crystal & space group & theory & E_f [eV atom⁻¹] \\
\hline
Ba₃NiRuIrO₉ & P3̄m1 & r2SCAN+U & -2.06 \\
Fr₂PtS₂ & Immm & r2SCAN+rVV10 & -1.05 \\
LaPtCuGa₂ & P4/nmm & DFT-r2SCAN & -0.75 \\
C₆H₈N₁₂Zn & P1̄ & r2SCAN+rVV10 & 0.08 \\
ScCuGe2 & Cmcm & DFT-r2SCAN & -0.35 \\
Ti₂VPd₉ & P4/mmm & DFT-r2SCAN & -0.53 \\
Hf₂ZrPt₂ & P4/mbm & DFT-r2SCAN & -0.93 \\
LaAg3F6 & P21/c & DFT-r2SCAN & -2.40 \\
Mg₂PtSi & P6₃/mmc & DFT-r2SCAN & -0.66 \\
La₆Ir₃Sb & P2₁/m & DFT-r2SCAN & -0.89 \\
BiPaSi2O8 & I-4m2 & DFT-r2SCAN & -2.90 \\
CoBPO₄(OH)₂ & P3₁21 & r2SCAN+U & -1.99 \\
Sr₂BiInO₆ & P2₁/c & DFT-r2SCAN & -2.15 \\
Au₅In & Cmmm & DFT-r2SCAN & -0.09 \\
MgMnRh₁₄ & P4/mmm & DFT-r2SCAN & -0.11 \\
RhVTe4 & P2/m & r2SCAN+rVV10 & -0.40 \\
Ag₆UF₁₂ & R3̄ & DFT-r2SCAN & -1.99 \\
Hf₅Ir₆Zn & Immm & DFT-r2SCAN & -0.92 \\
ordered Sr₃SbAs₀.₅P₀.₅ & P2₁/c & r2SCAN+rVV10 & -1.28 \\
Zr4Nb2Ga3N3 & C2/c & DFT-r2SCAN & -1.13 \\
C10H12N2O3S & P-1 & r2SCAN+rVV10 & -0.25 \\
La₃CmO₄Cl₄ & Pmm2 & DFT-r2SCAN & -3.45 \\
La₅ZnPb₃ & P6₃/mcm & DFT-r2SCAN & -0.69 \\
ordered CrTeI₀.₅Cl₀.₅ & Pmm2 & r2SCAN+rVV10 & -0.71 \\